Crystal; Space group; Method; Result
Cu6GaGe; P-6m2; DFT (r2SCAN); "quadrupole coupling size (Ge) 5.17 MHz; highest NQR line (Ge) 0.861 MHz"
Rb6CaBr8; R-3; r2SCAN+rVV10; "quadrupole coupling size (Ca) 0.088 MHz; highest NQR line (Ca) 0.019 MHz"